Calculations on F at the (10-13)[1-210] symmetric tilt grain boundary in hcp Ru (substituting for Ru 0.7 Å from the boundary plane, one solute atom per 0.67 nm²) with r2SCAN (remark: this method missed its lab check) yield an energy change on moving the solute from a substitutional site in bulk Ru to the segregation site of -1.56 eV. With RPBE, we obtain for silver at the coincidence-lattice interface between Ru(0001) and the N-terminated (0001) face of WC-type TaN (one solute atom per 1.01 nm², matched at 16:13 surface cells, rotated by 13.9°, TaN strained by 2.2% and 2.2%) (remark: not checked against measurements; an idealized interface, with no sites tried inside the TaN) a lowest segregation energy, referenced to a substitutional site in bulk Ru (negative values favour segregation) of -0.93 eV. With r2SCAN, we obtain for Sn-doped Ru(0001)/bcc Ta(110) coincidence interface (one solute atom per 0.76 nm², matched at 6:5 surface cells, rotated by 19.5°, Ta strained by 0.2% and -1.8%) (remark: not checked against measurements; an idealized interface, with no sites tried inside the Ta) a lowest segregation energy, referenced to a substitutional site in bulk Ru (negative values favour segregation) of -0.41 eV. Calculations on Cr at the Ru/TiN coincidence phase boundary, (0001) plane of Ru against the Ti-terminated (111) plane of TiN (substituting on the most open Ru site, one solute atom per 1.01 nm², matched at 16:13 surface cells, rotated by 13.9°, TiN strained by 0.3% and 0.3%) with r2SCAN (remark: not checked against measurements; an idealized interface, with no sites tried inside the TiN) yield an energy change on moving the solute from a substitutional site in bulk Ru to the segregation site of 0.17 eV.